{"compound": "Sc6Ag5Zn", "space_group": "Immm", "method": "DFT-r2SCAN", "zinc electric field gradient (Vzz) [×10²¹ V/m²]": 0.41, "(Vxx − Vyy)/Vzz at the Zn site": 0.91, "magnitude of the Zn quadrupole coupling constant [MHz]": 1.20, "frequency of the uppermost Zn NQR line [MHz]": 0.323}
{"compound": "tetragonal Hf-Zr-Co compound Hf2ZrCo3", "space_group": "P4/mmm, #123", "method": "DFT-r2SCAN", "magnitude of the Hf spin magnetic moment with spin-orbit coupling [μ_B]": 0.19, "magnitude of the Zr spin magnetic moment with spin-orbit coupling [μ_B]": 0.21, "magnitude of the Co spin magnetic moment with spin-orbit coupling [μ_B]": 1.47, "total spin moment M_spin with spin–orbit coupling (SOC) [μB per formula unit]": 2.93}